Formula  Symmetry  Theory  Remark  Highest-frequency Γ mode without LO–TO splitting [cm^-1]
Rb$_2$PdAgF$_6$  #139  DFT-PBEsol  without LO-TO splitting  479
HfTaNbC3  Imm2  PET-MAD-S 1.6 (machine-learned potential)  without LO-TO splitting  619
CaFe2PAs  I4mm  DFT-PBE  without LO-TO splitting  401
HfZrSe2Te2  P2/m  PBE+D3(BJ)  without LO-TO splitting  230